Formula & System & Method & Remark & Result \\
\hline
attack of H3PO4(aq) that breaks the Si–N bond of Si(NHSiH3)2F-NHSiH3 (a cluster representing silicon nitride) & microsolvated by 3 extra waters, 1 mol/L etchant, associative route & ωB97M-V/SMD//B3LYP-D4 & this method missed its lab check; the change with temperature is unreliable; ωB97M-V's Si-N barriers are far below those from measured etch rates & Gibbs free energy barrier at 80 °C (largest rise from the reactants or any preceding minimum) 54.1 kJ/mol; common logarithm of the transition-state theory (TST) rate per bond per second in 1 molar etchant at 80 °C 4.9; Gibbs free energy barrier at 160 °C (largest rise from the reactants or any preceding minimum) 72.4 kJ/mol; common logarithm of the transition-state theory (TST) rate per bond per second in 1 molar etchant at 160 °C 4.2 \\
the aqueous cleavage of the Ge-O bond of Ge(OH)2F-OGe(OH)3 (a cluster model of GeO2) by HF & 3 further explicit waters, etchant at 1 mol/L, associative path & ωB97M-V/SMD//B3LYP-D4 & this method missed its lab check; the change with temperature is unreliable & Gibbs free energy barrier at 80 °C (largest rise from the reactants or any preceding minimum) 30.0 kJ/mol; common logarithm of the transition-state theory (TST) rate per bond per second in 1 molar etchant at 80 °C 8.4 \\
aqueous cleavage of the Si-N bond of Si(NH2)3-NH2 (a cluster model of silicon nitride) by H2O2 (keeping its O-O bond) & microsolvated by 3 extra waters, 1 mol/L etchant, associative route & ωB97M-V/SMD//B3LYP-D4 & this method missed its lab check; the change with temperature is unreliable; ωB97M-V's Si-N barriers are far below those from measured etch rates & Gibbs free energy barrier at 80 °C (largest rise from the reactants or any preceding minimum) 60.9 kJ/mol; common logarithm of the transition-state theory (TST) rate per bond per second in 1 molar etchant at 80 °C 3.9 \\
H2PO4⁻-induced rupture of the Si–O linkage of Si(OH)3-OH in aqueous medium & microsolvated by 3 extra waters, 1 mol/L etchant, associative route & ωB97M-V/SMD//B3LYP-D4 & this method missed its lab check; the change with temperature is unreliable & Gibbs free energy barrier at 80 °C (largest rise from the reactants or any preceding minimum) 68.7 kJ/mol; common logarithm of the transition-state theory (TST) rate per bond per second in 1 molar etchant at 80 °C 2.7; Gibbs free energy barrier at 160 °C (largest rise from the reactants or any preceding minimum) 83.5 kJ/mol; common logarithm of the transition-state theory (TST) rate per bond per second in 1 molar etchant at 160 °C 2.9 \\
the aqueous cleavage of the Ge-Sn bond of GeH3-SnH3 (a cluster model of GeSn) by F⁻ & 3 further explicit waters, etchant at 1 mol/L, direct path with no adduct & ωB97M-V/SMD//B3LYP-D4 & this method missed its lab check; the change with temperature is unreliable & Gibbs free energy barrier at 80 °C (largest rise from the reactants or any preceding minimum) 154.5 kJ/mol; common logarithm of the transition-state theory (TST) rate per bond per second in 1 molar etchant at 80 °C -10.0 \\
SiH2F-H + HO2⁻ reaction (Si–H oxidation in water) & reactants plus 3 explicit H2O, etchant conc. 1 M, multistep oxidative route & ωB97M-V/SMD//B3LYP-D4 & this method missed its lab check; the change with temperature is unreliable; probably too high, as this functional overestimates saddles with a long O-O bond & Gibbs free energy barrier at 80 °C (largest rise from the reactants or any preceding minimum) 73.3 kJ/mol; common logarithm of the transition-state theory (TST) rate per bond per second in 1 molar etchant at 80 °C 2.0 \\
reaction of H3O⁺(aq) with the Ta2O5 model cluster TaO(OH)2-OTaO(OH)2 that hydrolyzes the Ta–O bond & 1 further explicit water, etchant at 1 mol/L, hydrolysis & ωB97M-V/SMD//B3LYP-D4 & this method missed its lab check; the change with temperature is unreliable; rough, as its top isn't a saddle; the metal has fewer neighbors than in many solids, so may react far more easily than its film; the metal may hold too few waters; with so few waters the separated reactants lie too high, so the etchant seems too reactive; ωB97M-V's barriers on metals are below measured ones; forms with a further bridge, which can be much lower, were left out & Gibbs free energy barrier at 80 °C (largest rise from the reactants or any preceding minimum) 59.7 kJ/mol; common logarithm of the transition-state theory (TST) rate per bond per second in 1 molar etchant at 80 °C 4.0; Gibbs free energy barrier at 160 °C (largest rise from the reactants or any preceding minimum) 62.0 kJ/mol; common logarithm of the transition-state theory (TST) rate per bond per second in 1 molar etchant at 160 °C 5.5 \\
aqueous cleavage of the Si-O bond of Si((CH2)3NH2)(OH)2-OSiH3 (a cluster model of a low-k film or a silane's monolayer) by F⁻ & microsolvated by 3 extra waters, 1 mol/L etchant, associative route & ωB97M-V/SMD//B3LYP-D4 & this method missed its lab check; the change with temperature is unreliable & Gibbs free energy barrier at 80 °C (largest rise from the reactants or any preceding minimum) 82.8 kJ/mol; common logarithm of the transition-state theory (TST) rate per bond per second in 1 molar etchant at 80 °C 0.6 \\
the aqueous cleavage of the Sc-O bond of Sc(OH)2(H2O)-OSc(OH)2(H2O) (a cluster model of Sc2O3) by F⁻ & 3 further explicit waters, etchant at 1 mol/L, a path on which the metal first binds the new group & ωB97M-V/SMD//B3LYP-D4 & this method missed its lab check; the change with temperature is unreliable; the metal has fewer neighbors than in many solids, so may react far more easily than its film; the metal may hold too few waters; ωB97M-V's barriers on metals are below measured ones; forms with a further bridge, which can be much lower, were left out & Gibbs free energy barrier at 80 °C (largest rise from the reactants or any preceding minimum) 49.1 kJ/mol; common logarithm of the transition-state theory (TST) rate per bond per second in 1 molar etchant at 80 °C 5.6 \\
wet-chemical oxidation of SiGe by aqueous peracetic acid as modeled at the Ge-H bond of the Ge(SiH3)F2-H cluster & reactants plus 3 explicit H2O, etchant conc. 1 M, multistep oxidative route & ωB97M-V/SMD//B3LYP-D4 & this method missed its lab check; the change with temperature is unreliable; probably too high, as this functional overestimates saddles with a long O-O bond; ωB97M-V's barriers for Ge and SiGe are far above those from measured etch rates & Gibbs free energy barrier at 80 °C (largest rise from the reactants or any preceding minimum) 141.6 kJ/mol; common logarithm of the transition-state theory (TST) rate per bond per second in 1 molar etchant at 80 °C -8.1 \\
In–O bond cleavage in In(OH)2(H2O)-OIn(OH)2(H2O) (In2O3 cluster model) by acetic acid in aqueous solution & with 3 extra explicit water molecules and 1 M etchant, route where the new group first attaches to the metal & ωB97M-V/SMD//B3LYP-D4 & this method missed its lab check; the change with temperature is unreliable; the metal has fewer neighbors than in many solids, so may react far more easily than its film; the metal may hold too few waters; ωB97M-V's barriers on metals are below measured ones; forms with a further bridge, which can be much lower, were left out & Gibbs free energy barrier at 80 °C (largest rise from the reactants or any preceding minimum, including off-path minima) 42.0 kJ/mol; common logarithm of the transition-state theory (TST) rate per bond per second in 1 molar etchant at 80 °C 6.6 \\
aqueous cleavage of the Si-Ge bond of Si(OSiH3)3-GeH3 (a cluster model of SiGe under its native oxide) by water & associative pathway in pure water, 3 extra explicit H2O & ωB97M-V/SMD//B3LYP-D4 & this method missed its lab check; the change with temperature is unreliable; ωB97M-V's barriers for Ge and SiGe are far above those from measured etch rates & Gibbs free energy barrier at 80 °C (largest rise from the reactants or any preceding minimum) 101.8 kJ/mol; base-10 logarithm of the per-bond Eyring rate (s⁻¹) in neat water at 80 °C -2.2; Gibbs free energy barrier at 160 °C (largest rise from the reactants or any preceding minimum) 115.5 kJ/mol; base-10 logarithm of the per-bond Eyring rate (s⁻¹) in neat water at 160 °C -1.0 \\